First-principles data

compound & system & method & d(Br–H) at the TS (bond formed) [Å] & TS bond length of the Sn–H bond that is cleaved [Å] & TS bond length of the Ge–Br bond that is cleaved [Å] & minimum possible magnitude of the imaginary frequency at the saddle point [cm^-1] \\
\hline
otherwise adsorbate-free Ge(001)-(2×1) & reaction Br* + H* → HBr(g) (recombinative desorption) at the two atoms of one dimer (Ge-Br and Sn-H), 2.56 nm² cell & r2SCAN+rVV10 & 1.58 & 2.21 & 2.72 & 90 \\